DFT results

Within r2SCAN+rVV10, the (0001) surface plane of BiHgSe (P-3m1) is found to have a WF of 4.59 eV.
boron monoxide (Immm) was studied in DFT-HSE06, where its calculated bandgap energy equals 4.48 eV.
Sm3IrO7 (P212121) (temperature: 300) was studied in DFT-r2SCAN (remark: without scattering by spins), where its maximum directional lattice thermal conductivity at 300 K from the Boltzmann transport equation with r2SCAN equals 2.89 W/m-K, its isotope-pure κ_ph at T = 300 K, averaged over directions (BTE, r2SCAN) equals 2.43 W/m-K, its κ_L along a at 300 K (BTE, r2SCAN) equals 2.61 W/m-K, its b-axis κ_l at T = 300 K obtained by solving the BTE with the r²SCAN functional equals 1.73 W/m-K and its phonon thermal conductivity along the c axis at 300 K from r2SCAN Boltzmann transport calculations equals 2.89 W/m-K.
NaZrSe2 (I4_1/amd) was studied in DFT-r2SCAN, where its E_f equals -1.43 eV/atom.
ScZrNi4B4C2 (P4mm) was studied in DFT-r2SCAN, where its magnetization M equals 0.00 μ_B/atom.
GaPON2 (Cc) (temperature: 300) was studied in Boltzmann equation in r2SCAN, where its κ_l,avg (300 K, phonon BTE, r2SCAN) equals 24.88 W/m-K, its lattice thermal conductivity along the least conductive direction at 300 K (r2SCAN) equals 19.3 W/m-K, its ratio of κ_L in the most conductive direction to that in the least conductive at 300 K (Boltzmann transport, r²SCAN) equals 1.57, its mean phonon Γ/ω at 300 K (r2SCAN BTE) equals 0.87 % and its relative coherence contribution to the lattice thermal conductivity at 300 K (BTE, r2SCAN) equals 0.40 %.
Within r2SCAN+rVV10, SrGeSF (R-3m) is found to have a shear modulus G of 28 GPa and an elastic modulus (E) of 73 GPa.
Lu2Cu6In3GaO12 (P-31m) (temperature: 300, grain: 50) was studied in Boltzmann equation in PET-MAD, on a structure that the potential relaxed and DFT didn't, where its 4-phonon scattering normalised by total scattering for heat-transporting modes at 300 K (phonon Boltzmann equation, MLFF) equals 12.8 %, its phonon mean free path at which the normalized cumulative κ_L reaches 0.5 (BTE with an MLFF, T = 300 K) equals 120.2 nm, its κ_lat (a axis, 300 K, MLIP-BTE) equals 12.10 W/m-K, its MLIP-based phonon thermal conductivity in the b direction at 300 K from Boltzmann transport theory equals 12.10 W/m-K and its direction-averaged κ_L for 50 nm grains at 300 K from the phonon BTE with an MLIP equals 4.24 W/m-K.
RuSb2O6 (P42/mnm) (double counting: following, bands: r2scan, kelvin: 600, wavelength: 633) was studied in r2SCAN+DMFT at 600 K with no U on the anions, paramagnetic, from the conductivity under 0.5 eV, where its DMFT plasma frequency from the optical conductivity below 0.5 eV equals 1.55 eV.
Within r2SCAN+rVV10, the (0001) surface plane of SiCH3 (P-3) is found to have an E_surf of 0.10 J m⁻².
Within the Bethe-Salpeter equation for an X-ray absorption spectrum (on r2SCAN's bands), Cs3LiF4 (R-3c) is found to have a BSE absorption cross-section at the first Li K-edge peak of 5.50 Mb.
MgZnGe2As4 (I-4) (wavelength: 670, thickness: 2500, diameter: 30, bias: 5, gap: HSE06, bands: semilocal) was studied in a photodiode's simulation (drift-diffusion, with HSE06's gap and AMSET on r2SCAN's bands), where its photodiode f_3dB equals 34.05 GHz, its quantum efficiency η at λ = 670 nm equals 100 %, its bandwidth-efficiency product equals 34.05 GHz and its photodiode saturation current density equals 3490.6 A/cm².